GAM gives Hf₂Ru (P4/mmm, No. 123) a lowest Γ-point phonon frequency excluding acoustic modes (imaginary reported as negative) of 73.95 1/cm.